Simulation summary

the (112) Ru2DySiC surface [Cmcm, no. 63] (terminated by Ru over Si) was studied in r2SCAN, where its isotropic part of the surface stress tensor (positive for tension) equals 1.9 N/m.
Within r2SCAN, the (112) CsSbClF3 surface [I-42m, no. 121] (terminated by a half layer of Cl over 2 Cs, from the bulk band edges) is found to have an E_vac − E_CBM of 2.0 eV.